DFT results

## TiV (space group P4/nmm), (001) surface, 6.4 Å film
DFT (r2SCAN) results
density of states N(E) averaged over approximately E_F ± 0.2 eV: 1.125 states/eV per atom

## YZr2Ga (space group Cmcm), (001) surface, 8.3 Å thick film
HISS results
density of states N(E) averaged over approximately E_F ± 0.2 eV: 0.650 states/eV per atom

## ScHfAg (space group Pnma), (100) surface, 9.5 Å thick film
hybrid DFT (HSE06) results
density of states N(E) averaged over approximately E_F ± 0.2 eV: 0.796 states/eV per atom

## Sc2Fe2CSn2 (space group C2/m), (010) surface, 8.4 Å thick film
vdW-DF results
density of states N(E) averaged over approximately E_F ± 0.2 eV: 0.634 states/eV per atom
spin polarisation near the Fermi level: -17.09 %
largest on-site spin moment: 2.369 Bohr magnetons

## Pt4Au (space group I4/m), (110) surface, 13.3 Å thick film
optPBE-vdW results
density of states N(E) averaged over approximately E_F ± 0.2 eV: 1.500 states/eV per atom

## Ag4Sn (space group I4/m), (101) surface, 10.6 Å thick film
r2SCAN+D3(BJ)+SOC results
density of states N(E) averaged over approximately E_F ± 0.2 eV: 0.275 states/eV per atom

## Zr4FeAg (space group P4/mcc), (101) surface, 8.4 Å film
hybrid DFT (HSE06) results
density of states N(E) averaged over approximately E_F ± 0.2 eV: 0.733 states/eV per atom

## Pt5In, (010)-oriented film, approx. thickness: 8 Å, orientation: {110} (parent cubic basis)
hybrid DFT (HSE06) results
density of states N(E) averaged over approximately E_F ± 0.2 eV: 0.674 states/eV per atom